Formula; Case; Method; Remark; Result
amorphous Zn2SiO4; reaction Si-O + HF → Si-F + H-O of one molecule with one Si-O bond, mean over 2 typical bonds; r²SCAN+rVV10; "barely checked against measurements; a learned potential made the glass; probably about 0.2 eV too low, to judge by coupled cluster on molecules; the search is unsure in glasses with a metal; many such bonds gave no path; the molecule may have easier ways to react; at some sites a higher saddle may lie on the way"; energy of the transition state with respect to the separated reactants (free molecule and glass) 1.01 eV
amorphous HfO₂ with 6.7×10¹⁴ OH/cm²; "reaction MoCl5 → MoCl4* + Cl* at a full inhibitor layer of butylphosphonic acid (bound by BuPO3H2 + OH* → PC4H10O3* + H2O; 3.3 per nm²), surface cell area 1.19 nm²"; rev-vdW-DF2//r²SCAN+rVV10; "not checked against measurements; an unconfirmed saddle; one patch of a glass that a learned potential made"; "TS energy relative to separated reactants 0.66 eV; ETS − EIS, with the adsorbed state as initial state (IS) 1.19 eV; transition-state destabilization by the inhibitor (positive if raised), inhibited minus uninhibited surface at their respective best sites 2.83 eV"
clean W(110); "reaction Hf(NMe2)4 → C8H23HfN4* + H* (by C-H scission; Hf(NMe2)4 = tetrakis(dimethylamido)hafnium) at a full inhibitor layer of acetic acid (bound by AcOH → C2H3O2* + ½ H2; 7.4 per nm²), less one molecule per cell,, surface cell area 1.48 nm²"; rev-vdW-DF2//r²SCAN+rVV10; not checked against measurements; "TS energy relative to separated reactants 1.90 eV; ETS − EIS, with the adsorbed state as initial state (IS) 2.34 eV; transition-state destabilization by the inhibitor (positive if raised), inhibited minus uninhibited surface at their respective best sites 4.94 eV"
clean Mo(110); "reaction [C4H7O]* + Ru(EtCp)2 → EtCp* + [C4H7O]Ru(EtCp)* (Ru(EtCp)2 = bis(ethylcyclopentadienyl)ruthenium) at a full inhibitor layer of butanal (bound by butanal → C4H7O* + ½ H2; 5.9 per nm²), surface cell area 1.54 nm²"; rev-vdW-DF2//r²SCAN+rVV10; "not checked against measurements; from a constrained structure, not a true saddle"; "TS energy relative to separated reactants 8.20 eV; ETS − EIS, with the adsorbed state as initial state (IS) 8.73 eV"
bare Ru(0001); "reaction [C6H17N2Si]* + CoCp(CO)2 → [C6H17N2Si]Co(C5H5)(CO)* + CO (CoCp(CO)2 = dicarbonyl(cyclopentadienyl)cobalt) at a full inhibitor layer of bis(dimethylamino)dimethylsilane (bound by SiMe2(NMe2)2 → SiC6H17N2* + ½ H2; 1.9 per nm²), 1.57 nm² cell"; r²SCAN+rVV10; "not checked against measurements; its electronic state is in doubt"; "TS energy relative to separated reactants 1.31 eV; ETS − EIS, with the adsorbed state as initial state (IS) 1.85 eV"
organosilicate glass (SiCOH) with CH3/Si = 1/3 (Si₃₀C₁₀O₅₅H₃₀ model); reaction Si-O + H2 → Si-H + H-O of one molecule with one Si-O bond, attack at Si bearing 3 O and 1 C, leaving O attached to 2 Si with a bond angle of 145°, at one 1.63 Å bond selected for a low-energy product; PBE0-D3(BJ) on r²SCAN+rVV10 geometries; "barely checked against measurements; the glass is a bond-switching model; probably about 0.2 eV too low, to judge by coupled cluster on molecules"; "energy of the transition state with respect to the separated reactants (free molecule and glass) 2.52 eV; barrier to reaction from the molecule's energetically most favourable state beside the bond 2.60 eV"
amorphous Al₂O₃ with 7.2×10¹⁴ OH/cm²; "reaction [C6H6N]* + MoCl5 → Cl* + [C6H6N]MoCl4 at a full inhibitor layer of aniline (bound by aniline + OH* → C6H6N* + H2O; 4.5 per nm²), less one molecule per cell,, surface cell area 1.11 nm²"; HSE06-D3(BJ)//r²SCAN+rVV10; "not checked against measurements; from a constrained structure, not a true saddle; one patch of a glass that a learned potential made; the slab has a lower form"; "TS energy relative to separated reactants -0.68 eV; ETS − EIS, with the adsorbed state as initial state (IS) 0.06 eV"
bare Pt(111); "reaction [C2H4O]H* + HfCl4 → [C2H4O]HfCl3* + HCl at a full inhibitor layer of ethanol (bound by EtOH → C2H5O* + ½ H2; 4.2 per nm²), 1.67 nm² cell"; rev-vdW-DF2//r²SCAN+rVV10; "not checked against measurements; from a constrained structure, not a true saddle; the reference layer relaxed to a lower form"; "TS energy relative to separated reactants -0.11 eV; ETS − EIS, with the adsorbed state as initial state (IS) 1.12 eV"
disordered RuO₂ adlayer on Ru(0001) with surface OH coverage of 3.8 per nm² (model of native RuOx on Ru); "reaction Ru(tmm)(CO)3 → Ru(tmm)(CO)2* + CO (Ru(tmm)(CO)3 = tricarbonyl(trimethylenemethane)ruthenium) at a full inhibitor layer of (dimethylamino)trimethylsilane (bound by SiMe3(NMe2) + H* → SiC3H9* + C2H7N; 2.5 per nm²), surface cell area 1.57 nm²"; r²SCAN+rVV10; "not checked against measurements; a surface atom is drawn up, over an unknown barrier; from a constrained structure, not a true saddle; one patch of a glass that a learned potential made; the true top may be higher"; "TS energy relative to separated reactants 1.56 eV; ETS − EIS, with the adsorbed state as initial state (IS) 2.10 eV; transition-state destabilization by the inhibitor (positive if raised), inhibited minus uninhibited surface at their respective best sites 1.23 eV"
clean Co(0001); "reaction Ru(tmm)(CO)3 → C7H5O3Ru* + H* (by C-H scission; Ru(tmm)(CO)3 = tricarbonyl(trimethylenemethane)ruthenium) at a full inhibitor layer of acetic acid (bound by AcOH → C2H3O2* + ½ H2; 6.8 per nm²), less one molecule per cell,, surface cell area 1.47 nm²"; r²SCAN+rVV10; "not checked against measurements; an unconfirmed saddle; the inhibitors move aside, over an unknown barrier; the top may be a constrained point on the way into the layer"; "TS energy relative to separated reactants 0.86 eV; ETS − EIS, with the adsorbed state as initial state (IS) 1.37 eV; transition-state destabilization by the inhibitor (positive if raised), inhibited minus uninhibited surface at their respective best sites 3.25 eV"
Cu2O(100) with 5.6 bridging OH per nm² (a model of copper's native oxide); "reaction HfCl4 → HfCl3* + Cl* at a full inhibitor layer of (dimethylamino)trimethylsilane (bound by SiMe3(NMe2) + H* → SiC3H9* + C2H7N; 2.8 per nm²), 1.43 nm² cell"; optB88-vdW//r²SCAN+rVV10; not checked against measurements; "TS energy relative to separated reactants 0.82 eV; ETS − EIS, with the adsorbed state as initial state (IS) 1.31 eV; transition-state destabilization by the inhibitor (positive if raised), inhibited minus uninhibited surface at their respective best sites 1.80 eV"
silicon-rich amorphous SiN:H containing 13 at.% hydrogen (modeled as Si₅₂N₅₆H₁₆); reaction Si-N + HF → Si-F + H-N of one molecule with one Si-N bond, 3-bond average, typical sites; r²SCAN on r²SCAN+rVV10 geometries; "barely checked against measurements; the glass is a bond-switching model; probably about 0.2 eV too low, to judge by coupled cluster on molecules; many such bonds gave no path; at some sites the attacked bond doesn't fully break; at some sites a higher saddle may lie on the way"; "energy of the transition state with respect to the separated reactants (free molecule and glass) 1.04 eV; barrier to reaction from the molecule's energetically most favourable state beside the bond 1.29 eV"
organosilicate glass (SiCOH) with CH2 as a quarter of its bridges (modelled as Si32C16O48H32); reaction Si-O + H2O → Si-OH + H-O of one molecule with one Si-O bond, at one 1.62 Å bond picked for a low product, with the attacked Si bonded to 4 O, and the leaving O to 2 Si at an angle of 162° to the bond; r²SCAN+rVV10; "barely checked against measurements; the glass is a bond-switching model; probably about 0.2 eV too low, to judge by coupled cluster on molecules"; "energy of the transition state with respect to the separated reactants (free molecule and glass) 0.88 eV; barrier to reaction from the molecule's energetically most favourable state beside the bond 1.32 eV"
Si(100)-(2×1), with one H on each dimer atom; reaction Si-H* + Ru(cymene)(chd) → Si-Ru(chd)(cymene·H)* (Ru(cymene)(chd) = (1,3-cyclohexadiene)(p-cymene)ruthenium), 1.18 nm² cell; optB88-vdW//r²SCAN+rVV10; "r2SCAN+rVV10 missed its lab check on barriers; a higher saddle may lie on the way; a lower path may exist"; TS energy relative to separated reactants 0.17 eV
(101)-oriented SiO₂ in the alpha-cristobalite phase with 4.9 surface F atoms per nm²; etch step (*O)3SiF + Cl(g) → (*O)2SiClF + *O• (Cl• breaking the Si-O back bond, from the Si side), cell area 1.63 nm²; HSE06-D3(BJ)//r²SCAN+rVV10; "this method missed its lab check on barriers; a lower path may exist; semilocal DFT tends to lower or remove radicals' barriers; without the halogen atom's spin-orbit coupling"; barrier height relative to the separated reactants 1.43 eV
AlN(0001), with NH2 on three in four of the top Al atoms and NH3 on the rest, carrying the product of N-H* + Mo(NtBu)2(NMe2)2 → N-Mo(NtBu)2(NMe2)* + HNMe2; reaction Mo(NtBu)2(NMe2)* + H2 → MoH(NtBu)2* + HNMe2, surface cell area 1.00 nm²; optB88-vdW//r²SCAN+rVV10; "not checked against measurements; the polar slab has an unscreened field; the precursor's own reaction is doubtful; the reference surface relaxed to a lower form"; "TS energy relative to separated reactants 1.66 eV; reaction energy before product desorption, relative to the separated reactants 0.33 eV; reaction energy between isolated reactants and isolated products 0.91 eV; by-product desorption energy 0.58 eV"
clean Cu(111); "reaction Ru(EtCp)2 → C14H17Ru* + H* (by C-H scission; Ru(EtCp)2 = bis(ethylcyclopentadienyl)ruthenium) at a full inhibitor layer of butylamine (bound by BuNH2 → C4H10N* + ½ H2; 6.1 per nm²), less one molecule per cell,, surface cell area 1.48 nm²"; optB88-vdW//r²SCAN+rVV10; "not checked against measurements; an unconfirmed saddle"; "TS energy relative to separated reactants 1.49 eV; ETS − EIS, with the adsorbed state as initial state (IS) 2.51 eV; transition-state destabilization by the inhibitor (positive if raised), inhibited minus uninhibited surface at their respective best sites 1.31 eV"
PSG with a 1:8 P:Si atomic ratio (modeled as Si₃₂P₄O₇₄); reaction P-O + H2 → P-H + H-O of one molecule with one P-O bond, one typical site, d(P–O) = 1.57 Å, ∠P–O–Si = 153°, attacked P coordination 4 O, leaving O coordination 1 P + 1 Si; rev-vdW-DF2 on r²SCAN+rVV10 geometries; "barely checked against measurements; the glass is a bond-switching model; probably about 0.2 eV too low, to judge by coupled cluster on molecules; the highest of 2 saddles; the H passes by way of another atom; a higher saddle may lie on the way"; "energy of the transition state with respect to the separated reactants (free molecule and glass) 2.33 eV; barrier to reaction from the molecule's energetically most favourable state beside the bond 2.47 eV"
Si(001)-(2×1)-Cl surface; reaction SiH2(g) + Cl* → SiH2Cl* (insertion in a surface bond) at a surface Ge atom next to Ge, 2.36 nm² supercell; HSE06-D3(BJ)//r²SCAN+rVV10; "not checked against measurements; a lower path may exist; a structure isn't fully relaxed"; transition state energy with respect to the isolated reactants -1.87 eV
amorphous Si3N4 with 4.3 NH2 and 4.3 NH per nm²; "reaction N-H* + Ru(EtCp)(dmpd) → N-Ru(dmpd)* + EtCpH (Ru(EtCp)(dmpd) = (2,4-dimethylpentadienyl)(ethylcyclopentadienyl)ruthenium) at a full inhibitor layer of acetic acid (bound by AcOH + NH2* → C2H3O2* + NH3; 4.3 per nm²), 1.16 nm² cell"; HSE06-D3(BJ)//r²SCAN+rVV10; "not checked against measurements; a spectator ligand has slipped on or left its metal; its edge-sharing tetrahedra may be unusually reactive; one patch of a glass that a learned potential made; the slab has a lower form"; "TS energy relative to separated reactants 2.79 eV; ETS − EIS, with the adsorbed state as initial state (IS) 3.79 eV; transition-state destabilization by the inhibitor (positive if raised), inhibited minus uninhibited surface at their respective best sites 1.60 eV; reaction energy before product desorption, relative to the separated reactants 2.75 eV"
clean TiN(100) surface; "reaction [C6H6N]* + Zr(NMe2)4 → NMe2* + [C6H6N]Zr(NMe2)3 (Zr(NMe2)4 = tetrakis(dimethylamido)zirconium) at a full inhibitor layer of aniline (bound by aniline → C6H6N* + ½ H2; 4.5 per nm²), surface cell area 1.78 nm²"; r²SCAN+rVV10; "not checked against measurements; from a constrained structure, not a true saddle"; TS energy relative to separated reactants 3.32 eV
Ta₂O₅ with an amorphous structure; reaction Ta-O + H2O → Ta-OH + H-O of one molecule with one Ta-O bond, for one representative 2.07 Å Ta–O bond, attacked Ta coordinated by 6 O, leaving O by 3 Ta, at 106° and 106° to the breaking bond; rev-vdW-DF2 on r²SCAN+rVV10 geometries; "barely checked against measurements; a learned potential made the glass; other bonds change too; probably about 0.2 eV too low, to judge by coupled cluster on molecules; the search is unsure in glasses with a metal; the attacked bond doesn't fully break"; "energy of the transition state with respect to the separated reactants (free molecule and glass) 1.19 eV; barrier to reaction from the molecule's energetically most favourable state beside the bond 0.92 eV"
amorphous TiO2 with 4.1 OH per nm²; "reaction O-H* + Hf(NMe2)4 → O-Hf(NMe2)3* + HNMe2 (Hf(NMe2)4 = tetrakis(dimethylamido)hafnium) at a full inhibitor layer of acetic acid (bound by AcOH + OH* → C2H3O2* + H2O; 4.1 per nm²), less one molecule per cell,, 1.46 nm² cell"; r²SCAN+rVV10; "not checked against measurements; from a constrained structure, not a true saddle; one patch of a glass that a learned potential made"; "TS energy relative to separated reactants -1.27 eV; transition-state destabilization by the inhibitor (positive if raised), inhibited minus uninhibited surface at their respective best sites 0.92 eV"
Hf₂Si₂O₅N₂ with an amorphous structure; reaction Si-O + HF → Si-F + H-O of one molecule with one Si-O bond, min. found across such bonds; rev-vdW-DF2 on r²SCAN+rVV10 geometries; "barely checked against measurements; a learned potential made the glass; probably about 0.2 eV too low, to judge by coupled cluster on molecules; the search is unsure in glasses with a metal; the molecule may have easier ways to react; the attacked bond doesn't fully break"; energy of the transition state with respect to the separated reactants (free molecule and glass) -0.30 eV